DFT results

When Y2PdGe3 (P6/mmm) is calculated with r2SCAN, the quadrupole coupling size (Ge) is 31.7 MHz and the highest NQR line (Ge) is 5.26 MHz.

We ran r2SCAN on Sr$_{2}$Pt$_{2}$Ag (C2/c) and found that its unscreened plasma energy of free electrons is 3.29 eV, its least unscreened plasma energy over polarisations is 2.64 eV, its sunlight absorbed by an opaque piece is 51 %, its daylight through a 10 nm film is 35 %, its width of hyperbolic range is 0.00 eV and its mean interband ε2 from 800 to 2500 nm is 23.

We ran r2SCAN on Mg$_{4}$PtAu (P4/mmm) and found that its absorption of a small sphere in water (400 to 700 nm) is 17 μm²/μm³ and its absorption of a small sphere in water (700 to 1350 nm) is 3.6 μm²/μm³.

When SrLaPdPt (Amm2) is calculated with r2SCAN, the permittivity at 633 nm (ε1) is 0.30 and the permittivity at 633 nm (ε2) is 13.

We ran r2SCAN on CaSc$_{5}$Se$_{6}$ (C2/m) and found that its interband ε2 (3 eV) is 0.89 and its interband ε2 (5 eV) is 7.8.

We ran r²SCAN+rVV10 on Na2AgHgCl5 (Cmc21) and found that its formation energy is -1.34 eV per atom.

When C$_{15}$H$_{13}$BrN$_{2}$O (P2$_{1}$) is calculated with r²SCAN with spin–orbit coupling, the valence spin splitting is 3 meV and the conduction spin splitting is 0.00 meV.

When V5MoRu4 (P4/mmm) is calculated with r2SCAN, the colour CIELAB (L*) is 82, the colour CIELAB (a*) is 1, the colour CIELAB (b*) is -2 and the colour CIELAB (C*) is 2.

We ran r2SCAN on SrMnGe$_{3}$ (P6$_{3}$/mmc) and found that its site moments (Sr) is -0.03 μB, its site moments (Mn) is 3.12 μB and its site moments (Ge) is -0.09 μB.

We ran r2SCAN on ScAgAu$_{2}$ (Pmmn) and found that its absorption of a small sphere in water (400 to 700 nm) is 26 μm²/μm³ and its absorption of a small sphere in water (700 to 1350 nm) is 4.8 μm²/μm³.

When Li$_{2}$SrGeS$_{4}$ (I$\bar{4}$2m) is calculated with r2SCAN, the electrons per atom (filled shells, Ge 4s) is 1.2, the band centre from the valence band top (filled shells, Ge 4s) is -9.73 eV, the electrons per atom (filled shells, Ge 4p) is 2.2, the electrons per atom (filled shells, S 3p) is 5.0 and the band centre from the valence band top (filled shells, S 3p) is -1.87 eV.

When Ru$_{2}$FeSi (P4/mmm) is calculated with r2SCAN, the interband ε2 (0.5 eV) is 17, the interband ε2 (0.75 eV) is 22, the interband ε2 (1 eV) is 19, the interband ε2 (1.25 eV) is 16, the interband ε2 (1.5 eV) is 22 and the interband ε2 (2 eV) is 27.